Task: estimate the r²SCAN+rVV10 result for chromium sulfide chloride (Imma) (remark: the magnetic order is undecided).
Answer: highest magnetic moment on any atom 2.59 μB, spontaneous magnetization 0.00 T and energy gain of the FM state over the most stable alternative spin configuration -1 meV per magnetic atom